{"formula": "triclinic ZnInGa2AsS4", "sg": "No. 1", "xc": "HSE06", "calculated band-gap energy [eV]": 2.72}
{"formula": "rhombohedral Rh15Pt8Sn5 (0001)", "sg": "No. 166", "xc": "r2SCAN", "surface energy per unit area [J m-2]": 1.20}
{"formula": "monoclinic ordered ZnTe0.5S0.5", "sg": "No. 8", "xc": "r2SCAN", "calculated E_g (direct) [eV]": 1.62}
{"formula": "tetragonal LiBaTeF (0 0 1)", "sg": "No. 129", "xc": "r²SCAN+rVV10", "remark": "a learned potential puts a cut that couldn't be used 0.08 J/m² lower", "ionization potential (semilocal DFT) [eV]": 3.51, "depth of the conduction band minimum below the vacuum level in semilocal DFT [eV]": 0.47}